Compound & Space group & Method & Spectral reflectance at 589 nm [%] & n at 589 nm & n at 193 nm & 193 nm extinction coefficient \\
\hline
vanadium silver gold sulfide V$_{4}$AgAuS$_{8}$ & Cm, no. 8 & DFT-r2SCAN & 45.35 & 3.299 & 1.518 & 1.962 \\